First-principles data

According to PW91, Na4TiSnO6 (space group C2) (remark: doubtful: it includes the strain energy of another functional's geometry) has a ΔH$_{mix}$ relative to Na$_{2}$TiO$_{3}$ (C2/c) and Na$_{2}$SnO$_{3}$ (C2/c) of 21.59 meV per atom.